| formula | symmetry | method | strong-absorption onset (α = 10 μm⁻¹) [eV] | R(589 nm) [%] | optical constant n at 589 nm | extinction coefficient κ (λ = 589 nm) | optical constant n at 193 nm | extinction coefficient κ (λ = 193 nm) |
|---|---|---|---|---|---|---|---|---|
| Al2AsIn4P2Sb3 | #6 | HSE06 | 2.101 | 35.85 | 3.924 | 0.472 | 1.078 | 2.480 |